{"compound": "wurtzite AlN", "space_group": "#186", "system": "vacancy-Si pair (V_N–Si_Al), overall spin moment 1 μB when the defect charge is +3, 0 μB when it is +2, metastable arrangement when it is +3", "method": "DFT-r2SCAN", "remark": "one charge is never the lowest (negative U); the pair isn't bound at some charges; one charge would lose its carrier to a band; from an extrapolated curve; such values missed their lab check", "reorganization energy in charge state +3, from the optimized geometry of charge state +2 [eV]": 1.01, "Huang–Rhys factor for lattice relaxation after the charge-state change +2 → +3, evaluated in charge state +3": 28}
{"compound": "alpha-Al2O3", "space_group": "#167", "system": "oxygen divacancy (V_O–V_O), N↑ − N↓ equivalent to 1 μB at q = +1 and 0 μB at q = 0", "method": "DFT-HSE06", "remark": "such values missed their lab check", "reorganization energy in charge state +1, from the optimized geometry of charge state 0 [eV]": 1.19, "Huang–Rhys factor for lattice relaxation after the charge-state change 0 → +1, evaluated in charge state +1": 19, "effective vibrational energy ħΩ of the charge +1 state along the +1/0 configuration coordinate [meV]": 53, "reorganization energy in charge state 0, from the optimized geometry of charge state +1 [eV]": 1.16, "Huang–Rhys factor for lattice relaxation after the charge-state change +1 → 0, evaluated in charge state 0": 19, "effective vibrational energy ħΩ of the charge 0 state along the +1/0 configuration coordinate [meV]": 51}